Computed values

Formula & System & Theory & Remark & O 1s core-level shift (CLS) from the mean O binding energy in the pristine film [eV] \\
\hline
amorphous InGaZnO$_4$ quenched at 270 K/ps & O atom (of a hydroxyl; neighbours In at 2.12 Å (which has 5 O), Zn at 2.17 Å (5 O), In at 2.37 Å (6 O); H at 0.973 Å; 0.97 Å from the defect) at interstitial H (charge +1; as a hydroxyl; nearest metals Ga at 2.6 Å, Zn at 2.7 Å, In at 2.7 Å, In at 3.0 Å and In at 3.0 Å) & LAK ΔSCF on r2SCAN geometries & a learned potential made the glass; includes a lasting rearrangement of the glass; without the cell's charged background, about 0.2 eV higher per unit of positive charge & 1.77 \\